GeSb2Te4 (R3m), Ag atom occupying a Sb lattice site (Ag_Sb) (site 2 of 2), 1 in every 8 substituted by r²SCAN (remark: doubtful: it includes the strain energy of another functional's geometry) => substitutional energy 0.44 eV
Bi2ZnZr6 (P-62m) by WC => electronic density of states near the Fermi level (within about 0.4 eV) 0.740 states/eV per atom
ordered WS1.75Te0.25 (Pm), Br atom occupying a S lattice site (Br_S) (site 6 of 7), 1 in every 28 substituted by HSE06+D3(BJ) => theoretical energy gap between occupied and unoccupied states 0.000 eV
Al9NiPt5 (R3) by MACE-MPA-0 (machine-learned potential) => E_f -0.92 eV/atom